DFT results

[r2SCAN meta-GGA] TaNb₂CN₂ (No. 44), (010) facet, thickness t = 4.4 Å: workfunction = 3.1 eV
[r²SCAN+rVV10] TaSiAs (P4/nmm), (100) surface, 5.2 Å film: workfunction = 4.8 eV
[r2SCAN meta-GGA] WMoC (Pna21), (010) surface, 12.2 Å film: workfunction = 4.2 eV
[DFT (PBEsol)] PdNi3, (110) film, about 8 Å thick ({111} on the underlying cubic axes): workfunction = 5.2 eV
[RPBE] NbV₃S₄Se₄, 2D form (remark: doubtful): workfunction = 5.3 eV
[r2SCAN meta-GGA] LaIrP (I41md), (110) surface, 7.3 Å film: workfunction = 3.4 eV
[revPBE] Cu₃Sn (No. 59), (100) facet, thickness t = 6.5 Å: workfunction = 4.4 eV
[DFT-LDA] FeCoNi2B2 (Fmm2), (110) surface, 5.4 Å film: workfunction = 4.6 eV
[PW91] TaNbC₂ (No. 187), (11-20) facet, thickness t = 6.1 Å: workfunction = 3.8 eV
[DFT (PBEsol)] ZrTiN₂ (No. 123), (110) facet, thickness t = 4.5 Å: workfunction = 2.5 eV
[DFT (PBE)] orthorhombic Cu₂GeSe₃, (100) facet, thickness t = 6.0 Å: workfunction = 4.8 eV
[r2SCAN meta-GGA] PtNiSi₂ (No. 31), (100) facet, thickness t = 7.0 Å: workfunction = 4.9 eV
[DFT (PBE)] Ge₂SSe, substitutional Al impurity at the Ge site (next to 2 S and 1 Se) in a sheet, x_Al = 25% (remark: doubtful): workfunction = 3.8 eV
[PBEsol+U] TiO (No. 187), (11-20) facet, thickness t = 7.0 Å: workfunction = 4.0 eV [experiment: TiO (phase not stated): work function 4.7 eV (photoemission spectroscopy)]
[DFT (PBE)] PdNiSi (No. 189), (10-10) facet, thickness t = 15.9 Å: workfunction = 4.7 eV
[WC] AgAl (No. 164), (10-10) facet, thickness t = 5.1 Å: workfunction = 4.4 eV
[DFT (PBE)] Mn₃Pd₂Au (No. 65), (010) facet, thickness t = 18.1 Å: workfunction = 4.1 eV
[DFT-LDA] L11 CoPt, (11-20) facet, thickness t = 6.7 Å: workfunction = 4.9 eV
[DFT (PBEsol)] Au (Fm-3m), (111) surface, 16.5 Å film: workfunction = 5.4 eV [experiment: work function 5.3 eV (single crystal, (111) face)]
[DFT (PBE)] Sn2Ge3 (C2/m), (100) surface, 18.7 Å film, hydrogen-capped: workfunction = 4.4 eV
[DFT-LDA] CrB-type NiB, (001) facet, thickness t = 4.5 Å: workfunction = 5.5 eV
[DFT (PBEsol)] FeCo, (110) slab, about 10 Å thick, with manganese in place of the outermost cobalt: workfunction = 4.8 eV
[DFT (PBEsol)] CoPtGeSi (No. 4), (001) facet, thickness t = 5.5 Å: workfunction = 5.2 eV
[DFT (PBE)] Ta₂VCN₂ (No. 38), (010) facet, thickness t = 18.1 Å: workfunction = 4.3 eV
[DFT (PBE)] PbSiGe2 (R3m), (11-20) surface, 6.2 Å film: workfunction = 4.6 eV
[DFT (PBEsol)] MgCd3, (0001) film, about 10 Å thick, with Li for the outermost Mg: workfunction = 4.1 eV
[AM05] MnFeTe2 (P-3m1), (10-10) surface, 7.0 Å film: workfunction = 4.3 eV
[DFT (PBEsol)] CdO (Fm-3m), (110) surface, 8.3 Å film: workfunction = 4.9 eV
[DFT (PBEsol)] NiIrSi₂ (No. 31), (100) facet, thickness t = 5.2 Å: workfunction = 4.9 eV
[DFT (PBE)] TaNbN2 (Imm2), (100) surface, 5.9 Å film: workfunction = 3.7 eV
[DFT (PBE)] WMoB₄ (No. 160), (11-20) facet, thickness t = 9.0 Å: workfunction = 5.0 eV
[DFT (PBE)] Ni₆MoSi₆ (No. 191), (10-11) facet, thickness t = 3.7 Å: workfunction = 4.7 eV